Computed values

[the study of adsorption in HSE06+D4 (starting from r2SCAN's structures)] Ti₃NbC₄ (Pm3̄m), (1 0 0) surface plane: adsorption energy ΔE_H calculated with HSE06+D4 = -0.42 eV
[r2SCAN] Cs₂LiPO₄ (Cmc2₁): magnetic moment = 0.00 μB per atom
[HSE06] Ca₂AlAsO₆ (P2₁/c): computed bandgap = 4.66 eV
[r2SCAN] ScZr2Au2 (I4/mmm): shear elastic modulus = 42 GPa, Young's modulus E = 112 GPa
[r2SCAN] Os₄ZnAl₆Si (P4mm): density = 10.33 g/cm^3, atomization energy per atom = 5.54 eV per atom
[r2SCAN+rVV10] Cs3KAu2Br2 (P4/mmm): magnetic moment = 0.00 μB per atom
[DD-RSH-CAM with spin-orbit coupling] AlNb₃O₆ (P6₃22): computed bandgap = 2.12 eV
[r2SCAN] NaMgZnBeScSe₅ (R3m): magnetic moment = 0.00 μB per atom